Computed values

MgZnAsI (R$\bar{3}$m), temperature: 300 | Boltzmann equation in PET-MAD, on a structure that the potential relaxed and DFT didn't | free path beyond which half of the heat is carried at 300 K by the Boltzmann equation in a learned potential 14.6 nm
Al$_4$SnSb$_2$Te (I$\bar{4}$2m), temperature: 300 | Boltzmann equation in PET-MAD, on a structure that the potential relaxed and DFT didn't | free path beyond which half of the heat is carried at 300 K by the Boltzmann equation in a learned potential 194.0 nm | lattice thermal conductivity along a at 300 K by the Boltzmann equation in a learned potential 30.33 W/(m K) | lattice thermal conductivity along b at 300 K by the Boltzmann equation in a learned potential 30.33 W/(m K) | lattice thermal conductivity along c at 300 K by the Boltzmann equation in a learned potential 28.50 W/(m K)